Computed values

Within r2SCAN+rVV10, CoCp(CO)2 adsorbed on Si0.5Ge0.5(100)-(2×1), with one Cl on each dimer atom (coverage 0.82 × 10¹⁴ cm⁻², molecular state) (remark: not checked against measurements; one random arrangement of the alloy) is found to have an adsorption energy E_ads (negative = exothermic) of -0.47 eV. Within RPBE//r2SCAN+rVV10, the reaction Zn* + 2 F* + CO(g) → Zn vacancy + ZnF2(CO)(g) at a top Zn atom (originally bonded to 5 F) on ZnF2(110) (1.65 nm² cell) (remark: not checked against measurements) is found to have an overall energy of reaction per atom etched of 1.74 eV.